First-principles data

| Formula | System | Theory | Remark | Result |
|---|---|---|---|---|
| (101) surface of α-cristobalite SiO<sub>2</sub> with 4.9 Q³ silanols/nm² | band of the bend of OH bonded to Si (mixed with the Si-O stretch of OH bonded to Si; motion of the slab's own bonds; the 3rd highest in wavenumber of 3 such; 2 modes per cell) at the reacting site before the step Hf-O-H* + ZrCl4 → Hf-O-ZrCl3* + HCl (earlier: HfCl4 binds at O-H and loses Cl as HCl, then H2O replaces the grafted group's Cl with OH, releasing HCl (three times)), 1.6 nm² cell | GGA-PBEsol | not checked against measurements; rough, from few k-points | IR band intensity per simulation cell (sum over both field directions parallel to the surface) 150 km/mol |
| α-beryllium oxide | Ce<sub>Be</sub> defect | DD-RSH-CAM | - | shortest Ce–O bond length, q = +2 2.03 angstrom; distance of the Ce atom from the lattice site, charge +2 0.01 angstrom; shortest Ce–O bond length, q = +1 2.12 angstrom; distance of the Ce atom from the lattice site, charge +1 0.04 angstrom; shortest Ce–O bond length, q = 0 2.16 angstrom; distance of the Ce atom from the lattice site, charge 0 0.05 angstrom |
| Mo at the Σ5 (210)[001] symmetric tilt grain boundary in bcc W | substituting for W, 1.11 solute atoms per nm² | LAK + Landauer transport | the same calculation in r2SCAN missed its lab check on pure metals' clean boundaries; may not be converged | solute contribution to the specific grain boundary resistance 0.030 fΩ m²; AR 1.62 fΩ m²; ⟨R⟩, average electron reflection probability 54.7 %; area-normalized Landauer conductance 0.3379 ×10¹⁵ S/m² |
| Ru substituting for Ni at the coincidence interface of Si-terminated NiSi2(111) with O-terminated α-quartz SiO2(0001) | substituting on the most open Ni site, one solute atom per 0.88 nm², matched at 7:4 surface cells, rotated by 19.1°, SiO2 strained by 2.4% and 2.4% | r²SCAN | not checked against measurements; an idealized interface, with no sites tried inside the SiO2; the partner has distorted | energy of the segregated solute minus that of the solute on a substitutional site in bulk NiSi<sub>2</sub> 0.71 eV |